DFT results

We ran r²SCAN ΔSCF on r²SCAN+rVV10 geometries on a surface Rh atom (bonded to H and 9 Rh, and to B of the adsorbate; 0.1 Å above the adsorbate-free surface's top heavy atom; one of 3 alike) beside intact adsorbed BH3 on pristine Rh(111) (adsorbed at a surface density of 1.01 × 10¹⁴ per cm²) (remark: its lab check passed, but had no case like this) and found that its core-level Rh 3d5/2 binding energy (from the Fermi level, calibrated to one measured line) is 307.18 eV, its core-level Rh 3d5/2 binding-energy shift (relative to the substrate's own line) is -0.03 eV, its initial-state part of the Rh 3d5/2 shift (relative to the substrate's own line) is -0.21 eV and its final-state (screening) part of the Rh 3d5/2 shift (relative to the substrate's own line) is 0.18 eV.